Calculated properties

Formula; Space group; System; Theory; Remark; Result
rhombohedral lithium niobate; R3c; aluminum at the niobium position; r²SCAN; this charge state isn't settled; "distance from the Al atom to its nearest neighbour, O (charge -2) 1.88 Å; displacement of the Al atom from the lattice site (charge -2) 0.06 Å"
C15 TiCr2; -; (111) top surface, current in that plane and perpendicular to [10-1], single crystal with fully diffuse surfaces; r²SCAN + a Boltzmann size-effect model; "not checked against measurements; its bulk resistivity comes from a calculation that missed its lab check"; "square-wire resistivity at 295 K (5 nm wide) 41.0 μΩ cm; square-wire resistivity at 295 K (10 nm wide) 27.3 μΩ cm; square-wire resistivity at 295 K (20 nm wide) 20.4 μΩ cm"
fcc Rh Σ5 (310)[001] symmetric tilt grain boundary with B segregant; -; interstitial, 1.09 solute atoms per nm²; PBEsol + Landauer transport; "the same calculation in r2SCAN missed its lab check on pure metals' clean boundaries; may not be converged"; "specific resistance added to the clean boundary's 0.004 fΩ m²; specific resistance 0.547 fΩ m²; mean electron reflection probability 56.3 %; Landauer conductance per area 1.028 ×10¹⁵ S/m²"
oxygen interstitial (O_i) in a-In-Ga-Zn-O with In:Ga:Zn = 3:1:1; -; at a site where it rests at charge 0 as a peroxide ion, with O bonded to In at 2.16 Å, In at 2.26 Å, In at 2.42 Å, and O bonded to In at 2.23 Å, In at 2.30 Å, In at 2.35 Å; r²SCAN; "a learned potential made the glass; not checked against measurements, and a related check on crystals missed; a single hole may be bound too weakly; one site in one model"; "transition level below conduction band (0/-1) 0.03 eV; transition level below conduction band (-1/-2) 0.50 eV; transition level above valence band (0/-1) 1.20 eV; transition level above valence band (-1/-2) 0.73 eV"